formula & symmetry & system & method & remark & result \\
\hline
Si & Fd-3m & cleavage through a sheet of Zn on Si sites in the (111) plane, 1.95 Zn per nm² or 1 per 4 primitive cells of the plane, neutral cell, cut between atomic planes 2.36 Å apart & r2SCAN & on a k-mesh that may miss the band edges & calculated band-gap energy at an unrelaxed cleavage opening of 2.2 Å 0.00 eV \\
LaAlO$_3$ in non-crystalline form & - & reaction La-O + NH3 → La-NH2 + H-O of one molecule with one La-O bond, at one 2.59 Å bond picked as typical, with the attacked La bonded to 7 O, and the leaving O to 1 Al and 3 La at angles of 92°, 99° and 102° to the bond, in the product & r2SCAN+rVV10 & a learned potential made the glass; other bonds change too & net Bader charge of the lanthanum atom under attack 2.16 e; net atomic charge of the leaving O from Bader analysis -1.48 e; partial charge (Bader) on the molecule's N -1.50 e; partial charge (Bader) on the transferred H 0.64 e \\
AlAs & F-43m & intrinsic stacking fault on (111), under 2% compressive biaxial strain in the plane & LDA on r2SCAN geometries & not checked against measurements & fault energy per unit area 9.6 mJ/m² \\
beta-Ga$_2$O$_3$ & - & H in an interstitial position next to a F-for-O substitution, ground-state configuration in each charge state & DD-r2SCAN & the pair may not be bound; not checked against measurements & transition level (2+/0) above E$_v$ 4.59 eV; pressure coefficient of the (+2/0) transition level relative to the valence band maximum 9 meV/GPa; pressure coefficient of the (+2/0) transition level relative to the conduction band, as depth below the CBM 36 meV/GPa \\
adsorbed CH$_3$CNHCH$_3$ on Rh(111) & - & - & rev-vdW-DF2 & this method missed its lab check & reaction energy to form it from the gases CH$_4$, NH$_3$ and H$_2$ 1.63 eV \\
gas-phase reaction SnMe3(NHEt) → SnMe3(NH2) + C2H4 & - & - & ωB97M-V//PBE0-D3(BJ) & not checked against measurements & one-step enthalpic barrier at 298 K 256.4 kJ/mol; Δ‡G (one step, 298 K, 1 bar) 257 kJ/mol; Δ‡G (one step, 500 K, 1 bar) 257 kJ/mol; Δ‡G (one step, 700 K, 1 bar) 258 kJ/mol \\
a-Ta$_2$O$_5$ (4.7 OH/nm²) & - & MoO2Cl2 adsorbed on a full inhibitor layer of aniline (bound by aniline + OH* → C6H6N* + H2O; 3.9 per nm²), 1.27 nm² surface unit cell & rev-vdW-DF2//r2SCAN+rVV10 & not checked against measurements; one patch of a glass that a learned potential made; the slab has a lower form & ΔE$_{ads}$ for the molecularly adsorbed state (negative = stable) -0.44 eV \\
thermal ALD cycle CoCl$_2$ → purge → SiH$_3$Cl → purge for CoSi on the Co/Si-terminated (100) surface of CoSi & - & doses: 10 Pa for 2 s then 100 Pa for 10 s, with 5 s purges & a mean-field microkinetic model on r2SCAN+rVV10//rev-vdW-DF2 (worse than guessing on published processes) & this model missed its lab check; growth from the precursor alone may be false; some by-products' volatility is assumed; the slab's lower magnetic state isn't used; self-limited growth, off the film's composition; the amount may depend on the film's assumed reach & net Co gain per ALD cycle at a substrate temperature of 400 °C 20 atoms/nm²; net Si gain per ALD cycle at a substrate temperature of 400 °C 39 atoms/nm² \\
a-SiO$_2$ (4.1 OH/nm²) & - & reaction O-H* + Hf(MeCp)2Me(OMe) → O-Hf(MeCp)2(OMe)* + CH4 (Hf(MeCp)2Me(OMe) = methoxo(methyl)bis(methylcyclopentadienyl)hafnium) at a full inhibitor layer of trimethoxy(propyl)silane (bound by Si(nPr)(OMe)3 + H* → SiC5H13O2* + CH4O; 2.8 per nm²), less one molecule per cell,, A = 1.45 nm², P = 10 Pa & transition-state theory on HSE06-D3(BJ)//r2SCAN+rVV10 & not checked against measurements; an unconfirmed saddle; one patch of a glass that a learned potential made; the slab has a lower form; with estimated vibrations & log10 of the rate constant from the adsorbed state in s⁻¹ at 250 °C 0.4 \\
the gas-phase ion-pair formation e⁻ + MoCp(NH2)2 → Mo(NH2)2⁺ + Cp⁻ + e⁻ & - & - & r2SCAN-D4//ωB97X-D3(BJ) & not checked against measurements; a ground state's spin is unsure & E$_{th}$ (thermochemical, 0 K) 8.34 eV \\
(2×2)-O_fcc/Ir(111) at θ_O = 0.25 & - & O atom (in C2H3O; bonded to C, and to Ir of the surface) of reacted acetic acid (split into C2H3O (on Ir and O) and OH (on Ir)), surface coverage 0.98 nm⁻² & RPBE ΔSCF on r2SCAN+rVV10 geometries & other products may be lower & BE(O 1s) relative to the Fermi edge with single-line experimental calibration 531.22 eV \\
diamond-cubic Ge & - & interstitial Li (Li$_\text{i}$) diffusion, path: the lowest for long-range travel, charge +1 & r2SCAN & this method missed its lab check & migration volume (positive if pressure raises the barrier) 3.0 Å³; rate of change of the diffusion barrier with equibiaxial tensile strain in the (001) plane -18 meV/%; smallest signed change in migration barrier per unit tensile strain over all orientations, uniaxial stress along [110] -17 meV/%; maximum strain derivative of the migration barrier over orientations, uniaxial stress along [110] (tensile strain positive) 0 meV/% \\
anatase (TiO$_2$) & - & H in an interstitial position next to a N-for-O substitution, charge 0, Cs symmetry, local vibrational mode: the 2nd highest of 2, a bend or wag of H across its bond to N & r2SCAN & may lie within the host's longitudinal optical band & fraction of the mode's kinetic energy localized on the defect's H atom 0.81; fraction of the mode's kinetic energy localized on the defect's N atom 0.09; angle between the c axis and the displacement of the defect H atom 90 degrees \\
gaseous MgI2 & - & name: magnesium diiodide & binary-encounter-Bethe (BEB) theory on Hartree-Fock orbitals with an ωB97M-V threshold & not checked against measurements & total electron-impact ionization cross section at 70 eV 13.2 Å²; total electron-impact ionization cross section at 100 eV 11.8 Å²; total electron-impact ionization cross section at 200 eV 8.36 Å²; total electron-impact ionization cross section at 500 eV 4.50 Å²; total electron-impact ionization cross section at 1000 eV 2.63 Å² \\
(111) CaF$_2$ & - & ligand transfer F* + Si(CH3)4 → CH3* + SiF(CH3)3, which hands CH3 to a top Ca atom (originally bonded to 7 F), surface unit cell of 1.52 nm² & transition-state theory on HSE06-D3(BJ)//r2SCAN+rVV10 & r2SCAN+rVV10 missed its lab check on barriers; a lower path may exist & common logarithm of the elementary-step rate constant in s⁻¹ at 150 °C, referenced to the adsorbed state -17.1; common logarithm of the elementary-step rate constant in s⁻¹ at 250 °C, referenced to the adsorbed state -11.4; common logarithm of the elementary-step rate constant in s⁻¹ at 350 °C, referenced to the adsorbed state -7.4 \\
the reaction cyclo[C(CHCH2)CHCHCHCHCH]* + O* → cyclo[C(CHCH)CHCHCHCHCH]* + OH* on Ru(10-15) & - & - & harmonic transition-state theory on rev-vdW-DF2 & this method missed its lab check on barriers & log₁₀(k$_1$/s⁻¹), forward step, per site with θ = 1 for each adsorbed reactant, T = 200 °C -2.6; log₁₀(k$_1$/s⁻¹), forward step, per site with θ = 1 for each adsorbed reactant, T = 300 °C 0.0; log₁₀(k$_1$/s⁻¹), forward step, per site with θ = 1 for each adsorbed reactant, T = 400 °C 1.9; 300 °C reverse rate constant per site at unit coverages, log10(k/s⁻¹) 2.0 \\
gas-phase dissociative electron attachment e⁻ + SiH2(nBu) → SiH(nBu) + H⁻ & - & - & CCSD(T)//ωB97X-D3(BJ) & not checked against measurements & E$_{th}$ (thermochemical, 0 K) 2.13 eV \\
a free-standing (100) film of 2 cation layers cut from monoclinic (P21/c) ZrO2 & - & bare & r2SCAN+rVV10 & not checked against measurements & surface stress component parallel to the 5.23 Å lattice vector (positive = tensile) 0.03 N/m; surface stress in the in-plane direction orthogonal to the 5.23 Å edge of the surface cell (positive values tensile) -1.16 N/m; magnitude of the surface shear stress along the 5.23 Å cell edge 0.00 N/m \\
Ru atom occupying an Ta site in amorphous Ta$_{50}$C$_{25}$N$_{25}$ & - & arithmetic mean over sites & r2SCAN & a learned potential made the glass & Bader effective charge of Ru, positive for electron loss -0.01 e; volume of the Bader basin of Ru 16.2 Å³; local magnetic moment of Ru 0.0 Bohr magnetons; d$_{NN}$ of Ru 2.03 Å \\
gas-phase ion-pair formation e⁻ + ReO2Me → ReO2⁻ + CH3⁺ + e⁻ & - & - & ωB97M-V//ωB97X-D3(BJ) & not checked against measurements & E$_{th}$ (thermochemical, 0 K) 10.60 eV \\
H interstitial in 1:2:1 (In:Ga:Zn) amorphous In-Ga-Zn oxide & - & averaged over 5 sites with the hydroxyl O coordinated by 1 Ga and 1 Zn, E$_F$ at the CBM, referenced to ½H$_2$ & HSE06 & a learned potential made the glass; not checked against measurements & formation energy in charge state +1 -0.36 eV \\
clean Cu(111) surface & - & Cl atom (bonded to Hf, and to Cu of the surface; one of 3 alike) of intact adsorbed HfCl4, surface coverage 1.14 nm⁻² & PBEsol ΔSCF on r2SCAN+rVV10 geometries & not checked against measurements & Cl 2p3/2 core-level shift (CLS) from Cl bound to Hf in gas-phase HfCl$_4$ after conversion to the vacuum scale by adding the adsorbate-free surface's work function -2.69 eV \\
cleavage of hydrogen from surface-bound SiH$_3$OH, with SiH$_2$OH and H both staying adsorbed, on tetragonal WSi$_2$(112) terminated by silicon & - & - & harmonic transition-state theory on optB88-vdW//rev-vdW-DF2 & the same calculation in rev-vdW-DF2 missed its lab check on barriers & log₁₀ of the forward rate constant k$_f$ (s⁻¹) at 200 °C 7.9; log₁₀ of the forward rate constant k$_f$ (s⁻¹) at 300 °C 8.5; log₁₀ of the forward rate constant k$_f$ (s⁻¹) at 400 °C 9.0; 300 °C reverse rate constant per site at unit coverages, log10(k/s⁻¹) 1.2; log₁₀ of the surface reaction probability per collision from the gas phase at 300 °C -3.0 \\
diamond (C) & - & substitutional Cl dopant, q = -1, 2 unpaired spins & PBEsol & from a small supercell, whose images affect the defect strongly; the force constants are rough & Cl self-force constant along the softest principal axis 17.3 eV/Å²; Cl self-force constant in the principal direction of intermediate stiffness 23.6 eV/Å²; Cl self-force constant along the stiffest principal axis 26.4 eV/Å² \\
a-InZnO (In:Zn = 5:1) & - & In atom (neighbours O at 2.03, 2.09, 2.10, 2.13 and 2.32 Å; nearest metal In at 3.10 Å; 2.57 Å from the defect) at interstitial H (charge +1; as a hydroxyl; nearest metals In at 2.6 Å, In at 2.7 Å, In at 2.9 Å, In at 3.0 Å and In at 3.2 Å) & r2SCAN ΔSCF & not checked against measurements; a learned potential made the glass; without the cell's charged background, about 0.2 eV higher per unit of positive charge & core-electron binding energy shift ΔCEBE of In 3d from the In mean in the defect-free film 0.22 eV \\
4H-SiC & - & O in an interstitial position next to a Si-on-C antisite defect, 4H, q = +2, C1 defect symmetry & RPBE at r2SCAN's lattice & - & average distance between the defect O atom and 3 neighboring Si atoms 1.749 Å; defect bond length d_Si-O (2nd shortest) 1.773 Å \\
the antiphase boundary on (0 1 1) with displacement vector 1/2[1 0 0] in fluorite NiSi2 & - & - & r2SCAN & - & radius of the largest empty sphere, measured to the nearest nucleus 2.33 Å \\
adsorbed layer of CH$_3$CH(CH$_3$)O on Al-terminated Al$_3$Ti(110) & - & 1.4 nm² surface supercell & r2SCAN+rVV10//rev-vdW-DF2 & not checked against measurements; the surface itself rearranges; may be far too high, as forms that rebuild the surface were set aside & coverage-dependent average formation energy per adsorbate, θ = 6.4 nm⁻², relative to CH$_4$, H$_2$O and H$_2$ in the gas phase 1.57 eV \\
a-Ga-Zn-O (Ga:Zn = 1:5) containing an O_i defect & - & at a site where it rests at charge 0 as a peroxide ion, with O bonded to Zn at 1.97 Å, Zn at 2.26 Å, Zn at 2.31 Å, Zn at 2.35 Å, and O bonded to Zn at 2.01 Å, Zn at 2.16 Å, Fermi level at the conduction band minimum, against ½O2 & HISS & a learned potential made the glass; not checked against measurements, and a related check on crystals missed; one site in one model & formation energy in charge state 0 0.59 eV; formation energy in charge state -2 -2.17 eV \\
clean W(110) surface & - & reaction MoCp2H2 → MoH(C5H5)2* + H* (MoCp2H2 = bis(cyclopentadienyl)dihydridomolybdenum) at a full inhibitor layer of acetylacetone (enol) (bound by Hacac → C5H7O2* + ½ H2; 2.7 per nm²), less one molecule per cell,, A = 1.48 nm², P = 10 Pa & transition-state theory on optB88-vdW//r2SCAN+rVV10 & not checked against measurements; an unconfirmed saddle; with estimated vibrations & log k$_b$ (base 10, backward reaction, s⁻¹) at 250 °C 12.6; lg of the reactive collision probability at the surface at 250 °C 0.0 \\
Mo & Im-3m & free-standing 1.12 nm thick (110) film, 5 atomic layers, with 7.1 Cl atoms/nm² adsorbed in an ordered layer on the top face & RPBE on rescaled r2SCAN geometries & not checked against measurements; the adsorbed atoms are so close that they probably repel and overlap & E$_{ads}$ per Cl atom (vs. ½ Cl$_2$, negative = exothermic, ZPE excluded) -2.31 eV \\
near-interface oxygen vacancy in a-SiO$_2$/a-InGaZnO$_4$, structural model 2 & - & 1.8 Å into the amorphous SiO2 from interface 1, total charge 0, reaction: Si-Si + H2 → Si-H + H-Si & r2SCAN & one path at one site in one model; not checked against measurements & IS energy referenced to the separated reactants, neutral site and gas-phase H$_2$ 0.09 eV; TS energy referenced to the separated reactants, neutral site and gas-phase H$_2$ 1.65 eV; ΔE$_{FS}$ vs. neutral site + H$_2$(g) -1.73 eV \\